First-principles data

| formula | space group | case | theory | remark | result |
|---|---|---|---|---|---|
| Sb$_2$S$_3$ | C2/m | two-dimensional crystal, 1L nanosheet | SCAN | doubtful: it includes the strain energy of another functional's geometry | formation energy -0.23 eV atom⁻¹ |
| L12 FePd3 | Pm-3m | (111) surface, 6.7 Å film | DFT (PBE) | - | average nearest-neighbor distance ⟨d$_{NN}$⟩ 2.684 angstrom; slab thickness between the outermost nuclei 4.480 angstrom; shortest interatomic distance 2.644 angstrom |
| ordered Si$_{2.25}$Ge$_{0.75}$N$_4$ | P1 | Ge$_\text{Si}^{×}$ (site 9 of 9), 28-atom host supercell | DFT (PBE) | - | mean outward NN displacement Δr around the defect 0.084 angstrom; maximum host-atom displacement 0.095 angstrom |
| tetragonal SiS$_2$ | - | (110) surface plane, 13.6 Å thick film | DFT (PBEsol) | - | VBM depth below vacuum 6.74 eV |
| PtNi$_2$Al$_3$ | Cmmm | (010) surface plane, 12.3 Å thick film | DFT (PBEsol) | - | surface energy σ 1.77 J m⁻² |
| LaYTa$_2$O$_8$ | P1 | - | DFT (PBE) | - | ρ 7.908 g/cm^3; average nearest-neighbor distance ⟨d$_{NN}$⟩ 2.048 angstrom; a 5.244 angstrom; b 5.245 angstrom; cell parameter along the c axis 5.503 angstrom; mean Y–neighbor distance (7 nearest neighbors) 2.382 angstrom |
| diamond-cubic Ge | Fd-3m | (001) surface, 7.1 Å film, hydrogen-capped | optB88-vdW | - | VBM depth below vacuum 5.11 eV |
| Ga$_2$AlAs$_3$ | P3m1 | (11-20) surface plane, 6.0 Å thick film | DFT (PBEsol) | - | VBM depth below vacuum 5.15 eV |
| LaFe$_2$Ir$_2$As$_{12}$ | C2/m | - | PET-OMat-S (machine-learned potential) | - | formation energy -0.47 eV atom⁻¹ |
| ZrMoS$_4$ | Pmmn | two-dimensional crystal, 2-layer | DFT (PBE) | - | workfunction 6.15 eV |
| ScInO$_3$ | C2/m | (100) surface plane, 5.8 Å thick film | DFT-LDA | - | VBM depth below vacuum 6.94 eV |
| MoN | P63/mmc | (11-20) surface, 4.3 Å film | DFT (PBE) | - | surface energy σ 2.29 J m⁻² |
| Si6CN7 | Pm | far pair | r2SCAN meta-GGA | - | net spin magnetisation per cell 2 μB; largest single-site spin moment (m$_{max}$) 0.389 μB |
| CrWN$_2$ | Pmm2 | Ta$_\text{W}$, 25% Ta-doped | r2SCAN meta-GGA | - | density of states N(E) averaged over approximately E$_F$ ± 0.4 eV 0.581 states/eV per atom |
| TaWS$_4$ | P-6m2 | vanadium-for-tantalum substitution, 1/4 substitution | rev-vdW-DF2 | - | a 3.227 angstrom; cell parameter along the c axis 12.24 angstrom; average distance from the impurity site to the 6 nearest atoms 2.387 angstrom; volume change per atom -1.352 % |
| antifluorite K$_2$O | - | Cu$_\text{i}^{×}$, 48-atom host supercell | r2SCAN meta-GGA | - | maximum host-atom displacement 1.426 angstrom |